{"compound": "clean Ir(111) surface", "system": "surface Ir atom (bonded to 9 Ir, and to C and Al of the adsorbate; 0.2 Å above the adsorbate-free surface's top heavy atom) beside intact adsorbed AlMeCl2, adsorption density 0.98 nm⁻²", "method": "r2SCAN on r2SCAN+rVV10 geometries", "Bader charge of Ir (ground state) [e]": -0.21, "Bader charge of Ir (with the core hole, counting its charge) [e]": -0.34}